First-principles data

According to HSE06 + Boltzmann transport with a constant mean free path, BaAg2Sn2 [I4/mmm] (r2SCAN structure) (remark: the same calculation in r2SCAN missed its lab check) has a Hall carrier density at 295 K from the absolute value of the average Hall coefficient of 14.1 ×10²² cm⁻³ and a Hall mobility μ_H at 295 K per nanometer of mean free path of 0.267 cm²/(V s). At the r2SCAN ΔSCF on r2SCAN+rVV10 geometries level, a C atom (bonded to 3 H and Pt) of intact adsorbed Pt(MeCp)Me3 on adsorbate-free Ru(0001) (surface concentration Γ = 0.99 nm⁻²) (remark: not checked against measurements; partly dissociated, with a bond stretched by over 18%; at best metastable, as a reacted form is lower) shows an initial-state part of the C 1s shift (relative to C bonded to 3 H and Pt in gaseous Pt(MeCp)Me3, after adding the adsorbate-free surface's work function) of 1.69 eV. At the B2GP-PLYP-D3(BJ)//ωB97X-D3(BJ) level, electron ionization of gaseous TaF₅(AsH₃) with neutral loss of TaF₅ to leave AsH₃⁺ and 2 free electrons (remark: not checked against measurements) shows a thermochemical reaction threshold ΔE(0 K) of 10.23 eV. At the ωB97M-V/SMD//B3LYP-D4 with no outer waters level, the aqueous conversion of [Co(C2H4O7P2)(H2O)3]⁻ (octahedral, quintet, ligand bound by 1 alcohol O and 2 phosphoryl O, protonated at phosphoryl O) to [Co(C2H4O7P2)(H2O)2]⁻ (trigonal bipyramidal, quintet, ligand bound by 1 alcohol O and 2 phosphoryl O, protonated at phosphoryl O) (balanced by liquid water; ligand, in any protonation state: 1-hydroxyethane-1,1-diphosphonate) (remark: not checked against measurements; a ligand is largely a radical, so the oxidation state is only formal) shows a standard free energy change ΔG° at 25 °C of 16.4 kJ/mol.